| Crystal | Symmetry | System | Theory | Remark | E_form [eV] |
|---|---|---|---|---|---|
| Ga₂In₃Mg₄ | C2/m, No. 12 | neutral V_In center (next to 3 Ga, 2 In and 7 Mg), 36-atom cell, from the pure elements | r2SCAN | - | 0.70 |
| Mg3Pd4In2 | P-3m1 | neutral Pd-on-In antisite, 36-atom cell, from the pure elements | OFR2 | doubtful: it includes the strain energy of another functional's geometry | 0.62 |
| ZrYB₄ | P6/mmm, No. 191 | neutral V_B center, 24-atom cell, from the pure elements | HSE06 | doubtful: it includes the strain energy of another functional's geometry | 3.71 |
| Ti₂NiO₅ | Cmcm, No. 63 | neutral V_O center (next to 1 Ni and 2 Ti), 48-atom cell, from the pure elements | PBEsol | - | 3.86 |
| HfZr4TiN6 | P3m1 | neutral Zr vacancy (site 2 of 4), 36-atom cell, from the pure elements | HSE06 | doubtful: it includes the strain energy of another functional's geometry | 3.10 |
| Cu₃Ba₂O₅ | Cmmm, No. 65 | neutral V_Cu center (site 2 of 2), 50-atom cell, from the pure elements | HSE06 | doubtful: it includes the strain energy of another functional's geometry | 0.92 |
| HfGe₂SiO₈ | C2/m, No. 12 | neutral Hf_Ge center, 24-atom cell, from the pure elements | r2SCAN+rVV10 | doubtful: it includes the strain energy of another functional's geometry | -4.90 |
| Pt4Pd3Ni | C2/m | neutral Pd-on-Pt antisite (next to 1 Ni, 7 Pd and 4 Pt), 32-atom cell, from the pure elements | PET-OMat-S (machine-learned potential) | - | 0.04 |
| Al₁₂W₂NbTi | Pmmm, No. 47 | neutral Nb_W center, 32-atom cell, from the pure elements | PBEsol | - | -1.24 |
| Ga₃ZnPt₄La₂ | P4̄m2, No. 115 | neutral La_Ga center (5-fold site), 30-atom cell, from the pure elements | HSE06 | doubtful: it includes the strain energy of another functional's geometry | 1.74 |
| monoclinic V₆C₅ | C2/m, No. 12 | neutral v_C center (site 1 of 3), 33-atom cell, C-rich | r2SCAN | - | 1.71 |
| CaLaNi4In2 | Pmm2 | neutral Ni-on-Ca antisite, 32-atom cell, from the pure elements | BLYP | doubtful: it includes the strain energy of another functional's geometry | 1.79 |
| HgCa₂Br₆ | C2/m, No. 12 | neutral Brᵢ center, 27-atom cell, from the pure elements | r2SCAN+D3(BJ) | doubtful | 1.03 |
| ZrCuI₆ | C2, No. 5 | neutral V_Zr center, 32-atom cell, from the pure elements | rVV10 | doubtful | 5.89 |
| RhIr₆Mo | P6̄m2, No. 187 | neutral Rh_Ir center (site 1 of 2), 24-atom cell, from the pure elements | r2SCAN+D3(BJ)-ATM | - | -0.04 |
| AgSe₂O₅ | P1̄, No. 2 | neutral V_Se center (site 2 of 2), 32-atom cell, from the pure elements | TM | doubtful: it includes the strain energy of another functional's geometry | 3.64 |
| Pt₁₂HfSc₃ | P4/mmm, No. 123 | neutral V_Pt center (site 1 of 5), 32-atom cell, from the pure elements | LDA | doubtful: it includes the strain energy of another functional's geometry | 2.97 |
| Cd5Zn2Se3Te4 | P1 | neutral F interstitial, 28-atom cell, from the pure elements | HSE06 | doubtful: it includes the strain energy of another functional's geometry | -1.35 |
| Ga₂NiRhLa | P4/nmm, No. 129 | neutral Rh_Ni center, 30-atom cell, from the pure elements | r2SCAN | - | -0.68 |
| W₃Si₅C₈ | Pm, No. 6 | neutral V_C center (site 6 of 8), 64-atom cell, from the pure elements | HSE06 | doubtful: it includes the strain energy of another functional's geometry | 1.86 |
| Tl₂FrF₇ | Cmmm, No. 65 | neutral V_Tl center, 30-atom cell, from the pure elements | PBEsol | - | 9.67 |
| Sr2ZrTiO6 | C2/m | neutral Sr vacancy, 30-atom cell, from the pure elements | SevenNet-l3i5+D3(BJ) (machine-learned potential) | - | 8.81 |
| Al₄Pd₄Ca₃ | I4̄2m, No. 121 | neutral V_Ca center, 33-atom cell, from the pure elements | PBEsol | - | 2.71 |
| Y3GaSi3 | Imm2 | neutral Si vacancy (9-fold site), 35-atom cell, from the pure elements | HSE06 | doubtful: it includes the strain energy of another functional's geometry | 2.07 |